Computed values

Task: estimate the LDA result for orthorhombic BaCo2Sb2 in Fmmm, no. 69.
Answer: density of states within about 0.4 eV of the Fermi level 0.878 states/eV per atom, spin polarisation near the Fermi level -4.82 % and largest spin moment on one atom 0.631 μB

Q: What does r2SCAN give for Hf2CrMn3 in R-3m (remark: doubtful)?
A: The formation energy is -0.16 eV per atom.